DFT results

| compound | symmetry | case | theory | remark | result |
|---|---|---|---|---|---|
| Mo(CO)* on tetragonal MoSi2(110) (Mo/Si termination) | - | - | rev-vdW-DF2 | some starts fell apart, so it may be short-lived | net Bader charge on the adsorbate -0.57 e; work function change on adsorption (one adsorbate per 1.25 nm²) 0.04 eV; highest harmonic wavenumber of the adsorbate 1573 cm-1 |
| AlTiN2 | I41/amd | substitutional bismuth impurity at the titanium site, ordered phase of the alloy | RPBE on r2SCAN geometries | not checked against measurements | solution energy (against bulk Bi and bulk Ti) 9.21 eV |
| α-cristobalite SiO2(101) surface with 4.9 single silanol groups/nm² | - | reaction O-SiH2Me* + H2O → O-SiHMe(OH)* + H2 (co-reactant's ligand exchange; following O-H* + SiH3Me → O-SiH2Me* + H2; the grafted Si is bonded to one O of the surface), calculated in a cell of 1.63 square nanometers | r2SCAN+rVV10 | this method missed its lab check on barriers | activation barrier (from the adsorbed state) 1.25 eV; transition-state energy (relative to the separated reactants) 0.54 eV; reverse barrier (from the adsorbed products) 2.07 eV |
| first transition state in the aqueous cleavage of the Si-O bond of SiF3-OHf(OH)3 (a cluster model of a silicate of Hf) by OH⁻ | - | 3 further explicit waters, etchant at 1 mol/L, associative path; at this point: Si-O forms and H transfer | ωB97M-V/SMD//B3LYP-D4 | - | Si-O Wiberg bond order (bond to the leaving group) 0.88; intrinsic atomic orbital charge on the central Si 2.02 e; intrinsic atomic orbital charge on the leaving O -1.00 e; Si-O Wiberg bond order (forming bond) 0.25 |
| wurtzite ZnO | P63mc | Sn on Zn's site next to interstitial H, net spin 0 μB at charge +3 and 1 μB at charge +2, in a metastable form at charge +3 | DD-r2SCAN | one charge is never the lowest (negative U); the pair isn't bound at some charges; one vibration describes it poorly; such barriers missed their lab check, and real ones can be far lower | classical capture barrier from the configuration-coordinate curves (hole capture at charge +2) 0.01 eV |
| non-crystalline Ga-Zn oxide of metal composition Ga:Zn = 1:5 | - | Zn atom (bonded to 4 O; 3.77 Å from the defect) at interstitial H (charge -1; as a hydroxyl; nearest metals Zn at 2.3 Å, Zn at 2.3 Å, Ga at 2.4 Å, Zn at 2.4 Å and Zn at 2.6 Å) | HSE06 on r2SCAN geometries | such values missed their lab check; a learned potential made the glass; it may ionize in a larger cell; metals trap two of the electrons, and in HSE06 such forms are almost never as stable as charge +1; the sign means little, as η is near 1 | quadrupole coupling C_Q of ⁶⁷Zn -23.2 MHz |
| amorphous Ga-Zn oxide (Ga:Zn = 5:1) | - | O atom (bonded to 3 Ga; 2.09 Å from the defect) at an O vacancy holding two H (charge 0; as two H on metals; the missing O was bonded to 3 Ga; nearest metals Ga at 1.7 Å, Ga at 1.9 Å, Ga at 2.0 Å, Ga at 3.2 Å and Zn at 3.2 Å) | DFT-r2SCAN | such values missed their lab check; a learned potential made the glass; includes a lasting rearrangement of the glass | quadrupole coupling C_Q of ¹⁷O 3.24 MHz; field-gradient asymmetry η 0.47 |
| bixbyite In2O3 | Ia-3 | substitutional lead impurity at the indium site, C2 site of the In sublattice, net charge +1, 1x10^20 defects per cm^3, RTA solution at 300 K, ignoring scattering by free electrons and holes | HSE06 (partly with r2SCAN force constants) + T-matrix and Boltzmann transport | the same calculation in r2SCAN missed its lab check on dopants that give free carriers; the defect's scattering is probably a little low | phonon frequency (below which 50% of the heat is carried) 1.5 THz; phonon mean free path (below which 50% of the heat is carried) 120 nm |